Compound, Space group, Method, Formation energy [eV/atom]
triclinic O₉P₂Sr₂Te, P1̄, r²SCAN, -2.60
Fr3Ag2Br7, I4/mmm, r²SCAN+rVV10, -1.22
SrCu2(SeO3)2Cl2, P21, r²SCAN+U, -1.36
monoclinic B₁₂H₁₂Hg, C2/c, r²SCAN, -0.11